Within vdW-DF2, rock-salt ScSb is found to have an elastic modulus C$_{44}$ of 27.46 GPa, an isotropic Poisson ratio (VRH) of 0.246, a longitudinal sound speed in the polycrystalline material of 4.557 km s⁻¹, a v$_{t}$ (polycrystal) of 2.646 km s⁻¹ and an elastic Debye temperature θ$_{D}$ of 289.0 K.
Within PBEsol, the lead cadmium tin selenide PbCdSnSe$_{3}$ (P3m1) is found to have an elastic modulus C$_{44}$ of 29.67 GPa, an isotropic Poisson ratio (VRH) of 0.324, a longitudinal sound speed in the polycrystalline material of 3.544 km s⁻¹, a v$_{t}$ (polycrystal) of 1.809 km s⁻¹ and an elastic Debye temperature θ$_{D}$ of 204.7 K.
intermetallic Ag$_{4}$Cu$_{5}$ (I4/mmm) was studied in MACE-MPA-0 (machine-learned potential), where its elastic modulus C$_{44}$ equals 55.15 GPa, its isotropic Poisson ratio (VRH) equals 0.376, its longitudinal sound speed in the polycrystalline material equals 3.781 km s⁻¹, its v$_{t}$ (polycrystal) equals 1.684 km s⁻¹ and its elastic Debye temperature θ$_{D}$ equals 230.7 K.
the lanthanum titanium nickel germanide LaTiNi$_{2}$Ge$_{2}$ (P$\bar{3}$m1) was studied in PET-OMat-S (machine-learned potential), where its elastic modulus C$_{44}$ equals 50.44 GPa, its isotropic Poisson ratio (VRH) equals 0.282, its longitudinal sound speed in the polycrystalline material equals 4.995 km s⁻¹, its v$_{t}$ (polycrystal) equals 2.754 km s⁻¹ and its elastic Debye temperature θ$_{D}$ equals 351.8 K.
Sc2Zn (I4/mmm) was studied in PET-OMat-S (machine-learned potential), where its elastic modulus C$_{44}$ equals 48.22 GPa, its isotropic Poisson ratio (VRH) equals 0.268, its longitudinal sound speed in the polycrystalline material equals 5.088 km s⁻¹, its v$_{t}$ (polycrystal) equals 2.863 km s⁻¹ and its elastic Debye temperature θ$_{D}$ equals 343.4 K.
LiAlS2 (I-42d) was studied in PET-OMAD-S (machine-learned potential), where its elastic modulus C$_{44}$ equals 32.55 GPa, its isotropic Poisson ratio (VRH) equals 0.298, its longitudinal sound speed in the polycrystalline material equals 5.977 km s⁻¹, its v$_{t}$ (polycrystal) equals 3.208 km s⁻¹ and its elastic Debye temperature θ$_{D}$ equals 396.0 K.
AgCuZnGeTe$_{4}$ (I$\bar{4}$) was studied in SevenNet-0 (machine-learned potential), where its elastic modulus C$_{44}$ equals 12.37 GPa, its isotropic Poisson ratio (VRH) equals 0.401, its longitudinal sound speed in the polycrystalline material equals 3.173 km s⁻¹, its v$_{t}$ (polycrystal) equals 1.292 km s⁻¹ and its elastic Debye temperature θ$_{D}$ equals 140.6 K.
the magnesium niobium oxide Mg$_{2}$NbO$_{3}$ (P$\bar{3}$m1) was studied in PET-OMat-S (machine-learned potential), where its elastic modulus C$_{44}$ equals 137.8 GPa, its isotropic Poisson ratio (VRH) equals 0.216, its longitudinal sound speed in the polycrystalline material equals 8.316 km s⁻¹, its v$_{t}$ (polycrystal) equals 5.005 km s⁻¹ and its elastic Debye temperature θ$_{D}$ equals 763.2 K.
Within PBEsol, intermetallic WMnFeAl (F$\bar{4}$3m) is found to have an elastic modulus C$_{44}$ of 152.5 GPa, an isotropic Poisson ratio (VRH) of 0.262, a longitudinal sound speed in the polycrystalline material of 6.529 km s⁻¹, a v$_{t}$ (polycrystal) of 3.710 km s⁻¹ and an elastic Debye temperature θ$_{D}$ of 533.5 K.
ordered Hg$_{0.5}$Zn$_{0.5}$Te (P6$_{3}$mc) was studied in PET-OMat-S (machine-learned potential), where its elastic modulus C$_{44}$ equals 14.75 GPa, its isotropic Poisson ratio (VRH) equals 0.314, its longitudinal sound speed in the polycrystalline material equals 2.996 km s⁻¹, its v$_{t}$ (polycrystal) equals 1.560 km s⁻¹ and its elastic Debye temperature θ$_{D}$ equals 161.8 K.
Within SevenNet-0 (machine-learned potential), the yttrium rhodium hydride YRhH$_{6}$ (R$\bar{3}$m) is found to have an elastic modulus C$_{44}$ of 13.31 GPa, an isotropic Poisson ratio (VRH) of 0.382, a longitudinal sound speed in the polycrystalline material of 4.575 km s⁻¹, a v$_{t}$ (polycrystal) of 2.000 km s⁻¹ and an elastic Debye temperature θ$_{D}$ of 325.0 K.
Within PBEsol, the barium rhenium fluoride BaReF$_{6}$ (R$\bar{3}$m) is found to have an elastic modulus C$_{44}$ of 19.45 GPa, a largest on-site spin moment of 1.692 μ_B, an isotropic Poisson ratio (VRH) of 0.321, a longitudinal sound speed in the polycrystalline material of 3.705 km s⁻¹, a v$_{t}$ (polycrystal) of 1.903 km s⁻¹ and an elastic Debye temperature θ$_{D}$ of 258.8 K.